rhombohedral CdInPTe (R3m, rhombohedral) by DFT (LDA) => bulk elastic modulus 57 GPa
trigonal TaVN2 (P321, trigonal) by DFT-PBEsol => bulk elastic modulus 316 GPa
ZrGe5N8 (R-3m) by PET-MAD-S 1.6+D3(BJ) (machine-learned potential) => bulk elastic modulus 225 GPa
AgCu2Al (I-4m2) by DFT-PBEsol => bulk elastic modulus 140 GPa
tetragonal NbNiGe (P4/nmm, tetragonal) by DFT-PBEsol => bulk elastic modulus 205 GPa
tetragonal KZn2AlS4 (I-42m, tetragonal) by DFT-PBEsol => bulk elastic modulus 49 GPa
tetragonal Cu2CaGeSe4 (I-42m, tetragonal) by PET-MAD-S 1.6 (machine-learned potential) => bulk elastic modulus 52 GPa
rhombohedral Mo3PtSe8 (R-3, rhombohedral) by DFT-PBEsol => bulk elastic modulus 127 GPa
CoGe4 (Ccce) by MACE-MPA-0 (machine-learned potential) (remark: doubtful) => bulk elastic modulus 99 GPa
B1 strontium oxide by DFT-r2SCAN => bulk elastic modulus 94 GPa; vs lab value: bulk modulus = 88 GPa (ultrasonics)
tetragonal Cr5FeIr2N2 (I4/mmm, tetragonal) by DFT-PBEsol => bulk elastic modulus 280 GPa
trigonal Ga4AlBSb6 (P3m1, trigonal) by PET-MAD-S 1.6 (machine-learned potential) => bulk elastic modulus 54 GPa
CaMgGa2 (Fm-3m) by DFT-PBEsol => bulk elastic modulus 46 GPa
monoclinic Ti4RuPtSi4 (C2/m, monoclinic) by PET-MAD-S 1.6 (machine-learned potential) => bulk elastic modulus 161 GPa
rhombohedral PbSiCSn (R3m, rhombohedral) by DFT (LDA) => bulk elastic modulus 60 GPa
monoclinic Zn2SnTe2Se2 (P2, monoclinic) by DFT-PBEsol => bulk elastic modulus 38 GPa
orthorhombic CuHg2AlSe2S2 (Fmm2, orthorhombic) by DFT-PBEsol => bulk elastic modulus 66 GPa
Cd8SeTe7 (P-42m) by PET-MAD-S 1.6 (machine-learned potential) => bulk elastic modulus 39 GPa
BaLaAl2O6 (Fm-3m) by SevenNet-l3i5 (machine-learned potential) => bulk elastic modulus 167 GPa
Zr6ScGa2O3 (C2/m) by MACE-MPA-0 (machine-learned potential) => bulk elastic modulus 132 GPa
tetragonal AgCd2BO4 (I-42m, tetragonal) by DFT-PBEsol => bulk elastic modulus 136 GPa
rhombohedral LaInSe2 (R3m, rhombohedral) by PET-OMat-S (machine-learned potential) => bulk elastic modulus 31 GPa
monoclinic Mg2BN2I (C2/c, monoclinic) by B3LYP => bulk elastic modulus 67 GPa
orthorhombic Ga5As3Se3 (Pmm2, orthorhombic) by DFT-PBEsol => bulk elastic modulus 47 GPa
monoclinic Y3LuO8 (Cm, monoclinic) by DFT-PBEsol => bulk elastic modulus 159 GPa
tetragonal Co2HfSi2 (I4/mmm, tetragonal), at 2 GPa by DFT-PBEsol => bulk elastic modulus 216 GPa
hexagonal TiCu2 (P6/mmm, hexagonal) by DFT-r2SCAN => bulk elastic modulus 148 GPa
hexagonal HfNiGe (P63mc, hexagonal) by DFT-PBEsol => bulk elastic modulus 162 GPa
tetragonal lithium indium selenide (LiInSe2) (P-4m2, tetragonal) by DFT-PBEsol => bulk elastic modulus 36 GPa
monoclinic NiPdAg2O4 (P2/m, monoclinic) by PET-OMAD-S (machine-learned potential) => bulk elastic modulus 130 GPa
orthorhombic La2CdSi (Pmmm, orthorhombic) by DFT-PBEsol => bulk elastic modulus 57 GPa
Bi8Te9S3 (Pm) by PET-OMAD-S+D3(BJ) (machine-learned potential) => bulk elastic modulus 30 GPa